Formula & Space group & System & Theory & Remark & Result \\
\hline
Mg$_2$TiPd$_9$ & P4/mmm, no. 123 & W replacing Ti, on 1 of 4 sublattice sites & r²SCAN & - & unit cell dimension a 3.916 Å; unit-cell edge length c 11.79 Å; mean distance between the dopant and its 12 nearest neighbours 2.723 Å; lattice volume change on a per-atom basis 0.029 % \\
double perovskite Ca$_2$FeOsO$_6$ & - & (010)-oriented surface, d$_{slab}$ = 11.0 Å & r²SCAN & doubtful: the run may have ended in a false, metastable or unconverged electronic or spin state & net magnetization 0.70 μB/atom \\
Nb$_{10}$Ge$_7$ & P$\bar{3}$1m, no. 162 & (11$\bar{2}$0)-oriented surface, d$_{slab}$ = 7.8 Å & r²SCAN & - & surface formation energy 2.18 J m⁻² \\
Sn$_2$Se$_3$Te & Pmn2$_1$, no. 31 & two-dimensional (2D) nanosheet, 1 monolayer & HSE06+D3(BJ) & doubtful & conduction band minimum below the vacuum level 5.06 eV \\
CuZn$_2$AlTe$_4$ & I$\bar{4}$2m, no. 121 & Sn replacing Al, on 1 of 5 sublattice sites & B3LYP & - & calculated energy gap between occupied and unoccupied states 0.802 eV; cell spin magnetic moment 1 μB; maximum local spin moment 0.117 μB \\
Cd$_2$SnS$_2$Se & P3m1, no. 156 & (11$\bar{2}$0)-oriented surface, d$_{slab}$ = 9.9 Å & HISS & - & calculated band gap E$_g$ 1.16 eV \\
Y$_8$SbAs$_3$Te$_4$ & R$\bar{3}$m, no. 166 & neutral missing Te atom (site 1 of 2), relative to the pure elements, supercell of 32 atoms & GGA-PBEsol & - & E$_{form}$ 3.46 eV \\
Cs$_2$SnSb$_2$ & C2/c, no. 15 & neutral missing Sn atom, relative to the pure elements, supercell of 30 atoms & GGA-PBEsol & - & E$_{form}$ 1.95 eV \\
KZnSb & P$\bar{6}$m2, no. 187 & neutral missing Zn atom, relative to the pure elements, supercell of 24 atoms & GAM & doubtful & E$_{form}$ 0.88 eV \\
MoIr$_6$Ga & P4/mmm, no. 123 & - & HSE06 & - & cell volume per atom 14.1 Å^3/atom \\
BaPtIn2 & Cmcm & - & HSE06 & - & calculated band gap E$_g$ 0.00 eV \\
PdNi$_4$Cu$_4$ & I4/mmm, no. 139 & (110)-oriented surface, d$_{slab}$ = 10.7 Å & r²SCAN & - & vacuum work function 4.63 eV \\
In$_4$GaTe$_3$Se$_2$ & Cm, no. 8 & - & mBEEF & - & density of states within about 0.4 eV of the Fermi energy 0.406 states/eV per atom \\
SnGe2Si4 & P1 & - & r²SCAN & - & unit cell dimension a 3.980 Å; unit-cell parameter b 6.924 Å; unit-cell edge length c 12.04 Å \\
Sr2SbBr & I41/amd & (101) surface, 5.8 Å film & GGA-PBEsol & - & surface formation energy 0.39 J m⁻² \\
RhAl$_3$S$_6$ & R$\bar{3}$, no. 148 & (11$\bar{2}$0)-oriented surface, d$_{slab}$ = 9.0 Å & HSE06 & - & mean NN distance 2.301 Å; film thickness (nucleus to nucleus) 8.658 Å; shortest interatomic distance 2.224 Å \\